First-principles data

According to r2SCAN on r2SCAN+rVV10 geometries, a surface Si atom (bonded to 3 Si, and to C of the adsorbate; 0.1 Å above the adsorbate-free surface's top heavy atom) beside reacted C2H4 (turned into C2H5 (with H from the slab, on Si)) on hydrogen-terminated silicon (111) with one hydrogen atom on each outermost silicon atom (adsorbed at a surface density of 0.87 × 10¹⁴ per cm²) (remark: other products may be lower) has a Bader effective charge of silicon in the ground state of 0.84 e and a Bader charge of Si with the core hole (hole charge included) of -0.80 e. At the DFT-r2SCAN level, Li_i–N_O in alpha-quartz SiO2 (charge 0, atom: Si with 1 N at 1.63 Å, 3 O at 1.63 to 1.69 Å and 1 Li at 2.52 Å, 1.6 Å from the defect) shows a ground-state partial charge on silicon from Bader analysis of 3.18 e and a shift in the QTAIM atomic charge of Si from its value in the defect-free crystal of -0.05 e. At the r2SCAN on r2SCAN+rVV10 geometries level, a surface Si atom (bonded to 4 Ni and Si, and to Al of the adsorbate; 0.1 Å above the adsorbate-free surface's top heavy atom; one of 2 alike) beside reacted AlMeCl2 (split into AlCl2 (on Ni and Si) and CH3 (on Si)) on clean (010) face of orthorhombic NiSi (Pnma, shortest axis b) (adsorbed at a surface density of 0.89 × 10¹⁴ per cm²) (remark: the thin slab distorts; the surface is metastable, as it has a lower form; other products may be lower) shows a Bader effective charge of silicon in the ground state of -0.21 e and a Bader charge of Si with the core hole (hole charge included) of -0.85 e. At the r2SCAN on r2SCAN+rVV10 geometries level, a surface Si atom (bonded to 3 Co and 3 Si, and to F of the adsorbate; 0.1 Å below the adsorbate-free surface's top heavy atom) beside reacted CF3 (split into CF2 (on Co and Si) and F (on Si)) on clean Si-Co-Si trilayer-terminated CoSi2(111) (adsorbed at a surface density of 0.91 × 10¹⁴ per cm²) (remark: other products may be lower) shows a Bader effective charge of silicon in the ground state of 1.19 e and a Bader charge of Si with the core hole (hole charge included) of 0.42 e. At the r2SCAN on r2SCAN+rVV10 geometries level, a surface Si atom (bonded to 3 N, and to O of the adsorbate; 0.2 Å below the adsorbate-free surface's top heavy atom) beside reacted acetic acid (split into C2H3O (on N and Si) and OH (on Si)) on clean (0001) surface of β-Si3N4 (adsorbed at a surface density of 0.67 × 10¹⁴ per cm²) (remark: the surface is metastable, as it has a lower form; other products may be lower) shows a Bader effective charge of silicon in the ground state of 3.10 e and a Bader charge of Si with the core hole (hole charge included) of 3.10 e.